Simulation summary

## Ir(CH₂CHCH₂)(CO)₃* → Ir(CH₂CCH₂)(CO)₃* + H* on Ir(111) already carrying 7.4 × 10¹⁴ O adatoms/cm², 1.61 nm² cell
harmonic transition-state theory on r2SCAN+rVV10//rev-vdW-DF2 results
remark: the same calculation in rev-vdW-DF2 missed its lab check on clean surfaces' barriers; the barrier may be far too high, as the path may not begin at the reactant's lowest pose; may be too fast, as any rise to the separated fragments isn't counted
decadic logarithm of the reactive sticking coefficient at 300 °C in the absence of blocking by the layer: 0.0

## reaction Rh(acac)(cod)* → Rh(CH3C(O)CHC(CH2)O)(cod)* + H* on Rh(211) precovered with 7.9 O per nm², 1.78 nm² cell, acac: acetylacetonate, cod: 1,5-cyclooctadiene
harmonic transition-state theory on rev-vdW-DF2 results
remark: this method missed its lab check on clean surfaces' barriers; may be too fast, as any rise to the separated fragments isn't counted
decadic logarithm of the reactive sticking coefficient at 300 °C in the absence of blocking by the layer: -3.9

## CH₃OH* → CH₂OH* + H* on Mo(110) precovered with 1.8 CH₂CHCHCH₂/nm², 1.12 nm² cell
harmonic transition-state theory on RPBE//rev-vdW-DF2 results
remark: the layer has a lower arrangement that the search missed; any barrier to entering the layer is left out
decadic logarithm of the reactive sticking coefficient at 300 °C in the absence of blocking by the layer: -11.2